Computed values

Within HSE06 on r²SCAN geometries, an O atom (bonded to 3 In and 1 Ga; 2.70 Å from the defect) at an O vacancy (charge +2; the missing O was bonded to 3 In; nearest metals In at 2.2 Å, In at 2.3 Å, In at 2.6 Å, Ga at 3.3 Å and Zn at 3.7 Å) in a-InGaZnO4 (low density, 4.75 g/cc) (remark: such values missed their lab check; a learned potential made the glass; includes a lasting rearrangement of the glass) is found to have a quadrupole coupling C_Q of ¹⁷O of -1.86 MHz.